monoclinic Al₃BN₄ [Cm], conduction-band electrons by r2SCAN+SOC → S (600 K, doping 1e+18 cm⁻³) -519 μV/K, S (600 K, doping 1e+19 cm⁻³) -324 μV/K, S (600 K, doping 1e+20 cm⁻³) -161 μV/K, S (600 K, doping 1e+21 cm⁻³) -77 μV/K
monoclinic Li₂SnS₃ [C2/c], free holes by r2SCAN+SOC → S (600 K, doping 1e+18 cm⁻³) 772 μV/K, S (600 K, doping 1e+19 cm⁻³) 574 μV/K, S (600 K, doping 1e+20 cm⁻³) 376 μV/K, S (600 K, doping 1e+21 cm⁻³) 183 μV/K
tetragonal Nb₂FePdSn₂ [I-42d], conduction-band electrons by HSE06+SOC → S (600 K, doping 1e+18 cm⁻³) -622 μV/K, S (600 K, doping 1e+19 cm⁻³) -434 μV/K, S (600 K, doping 1e+20 cm⁻³) -242 μV/K, S (600 K, doping 1e+21 cm⁻³) -97 μV/K
monoclinic C₂H₆Ag₂N₁₂ [C2/c], free holes by HSE06+SOC → S (600 K, doping 1e+18 cm⁻³) 638 μV/K, S (600 K, doping 1e+19 cm⁻³) 440 μV/K, S (600 K, doping 1e+20 cm⁻³) 245 μV/K, S (600 K, doping 1e+21 cm⁻³) 89 μV/K